First-principles data

Co2Cu5 (Immm) by DFT (PBEsol) -> net spin moment 0.43 μ_B/atom
MoNb2TaC2 (P3m1), Zr at the Ta position, 1 in every 4 substituted by HSEsol -> N(E) within ~0.4 eV of EF 0.271 states/eV per atom
InAs (indium monoarsenide) (P4_2/mnm), (001) surface, d_slab = 4.3 Å by mTASK -> EA 2.84 eV [experiment: InAs (F-43m): electron affinity 4.9 eV (300 K)]
(001)-oriented SnNi8As2 surface (P-1), d_slab = 12.0 Å by DFT (PBEsol) -> E_vac − EF 4.89 eV
ZnTa8, (110)-oriented slab, ~14 Å thick, outermost Ta replaced by Zr by DFT (PBEsol) -> N(E) within ~0.2 eV of EF 1.162 states/eV per atom
(10-10)-oriented Sn2NiPd surface (P-3m1), d_slab = 13.9 Å by HSE06 hybrid DFT -> theoretical band gap Eg 0.00 eV
BaTeSe2 (C2/c), neutral Se-site vacancy, 32 atoms per supercell, pure elements as reference by WC (remark: doubtful: it includes the strain energy of another functional's geometry) -> E_form 0.78 eV
(11-20)-oriented Al2SrH2 surface (P-3m1), d_slab = 6.8 Å by vdW-DF-C09 (remark: doubtful: it includes the strain energy of another functional's geometry) -> specific surface energy 1.32 J/m^2
AuF2 (gold(II) fluoride) (Cmce), nanosheet, number of layers: 2 by DFT-LDA -> theoretical band gap Eg 0.00 eV
Ga2VNb3C2 (P3m1) by r2SCAN+D3(BJ) (remark: doubtful: it includes the strain energy of another functional's geometry) -> formation enthalpy -0.61 eV per atom
Sr3Ag2Zn2P4 (P-3m1), neutral P vacancy (4-fold site), 33-atom cell, from the pure elements by HSE06 hybrid DFT (remark: doubtful: it includes the strain energy of another functional's geometry) -> E_form 3.25 eV
(110)-oriented Ga2RhSc3 surface (P4/mmm), d_slab = 9.3 Å by r2SCAN+D3(BJ)-ATM -> N(E) within ~0.2 eV of EF 0.671 states/eV per atom
Al6IrSi2 (P31m), neutral Ir on the Al site (4-fold site), 27 atoms per supercell, pure elements as reference by rev-vdW-DF2 (remark: doubtful: it includes the strain energy of another functional's geometry) -> E_form -0.49 eV
(100)-oriented GaInSSe surface (P2/m), d_slab = 9.4 Å by r2SCAN meta-GGA -> specific surface energy 0.44 J/m^2
okayamalite (Ca2B2SiO7), (100) surface, d_slab = 3.5 Å by HSEsol -> EA 1.43 eV
LiRhSe2 (P-3m1), (10-10) surface, 6.5 Å film by N12 -> E_vac − EF 4.98 eV
Al3Ru2 (I4/mmm), Ag at the Ru position, 1 in every 10 substituted by mBEEF -> N(E) within ~0.4 eV of EF 0.226 states/eV per atom
(010)-oriented HgCd2SSe2 surface (Cmc2_1), d_slab = 3.7 Å by r2SCAN meta-GGA -> specific surface energy 0.25 J/m^2
cubic Laves phase Co2Ti, Mg at the Co position, 1 in every 16 substituted by r2SCAN meta-GGA -> ΔE_sub 1.47 eV
Ba4TeSeH4 (Cmmm) by DFT (PBEsol) (remark: doubtful) -> hole effective mass (harmonic mean over directions) 1.885 m0
Er2RuAu3Sn2 (P-4m2) by HSE06 hybrid DFT (remark: doubtful: the cell and its end members may not have kept one structure) -> ΔE_mix vs. Fm-3m ErAu2Sn and Fm-3m ErRu2Sn 84.45 meV per atom
Pd2BiO4 (P-1) by PBEsol+DMFT -> largest long-lived d-shell local moment in the paramagnetic state 0.036 μ_B, maximum instantaneous local moment of a d shell 1.115 μ_B
Tl6Na2TeBr7 (Cm), middle pair by PET-MAD-S 1.6 (machine-learned potential) -> pairwise interaction energy ΔE_int (positive = repulsive) -0.172 eV
(010)-oriented InHg2RbTe4 surface (I222), d_slab = 13.2 Å by DFT (PBEsol) -> specific surface energy 0.11 J/m^2
Zn2Ni3Hf (P-3m1) by r2SCAN+rVV10 -> N(E) within ~0.4 eV of EF 0.567 states/eV per atom
W2SeTe3 (P2_1/m), nanosheet, number of layers: 2 by HSE12s -> theoretical band gap Eg 1.34 eV
(100)-oriented Zn2IrMg surface (I-4m2), d_slab = 3.8 Å by r2SCAN meta-GGA -> specific surface energy 1.09 J/m^2
ZrYAs (I4/mmm), neutral As on the Y site, 30 atoms per supercell, pure elements as reference by DFT (PBEsol) -> E_form 2.79 eV
(110)-oriented Y2MgCa surface (P4/mmm), d_slab = 10.6 Å by r2SCAN+SOC -> specific surface energy 0.85 J/m^2
(010)-oriented PtSTe surface (P2_1/m), d_slab = 13.6 Å by TM -> E_vac − EF 4.91 eV
In5P2As3 (F222) by vdW-DF2 -> theoretical energy separation between the highest filled and lowest empty states 0.000 eV
TiMn2Li2Se6 (P-31m) by r2SCAN+rVV10 -> net spin moment 0.73 μ_B/atom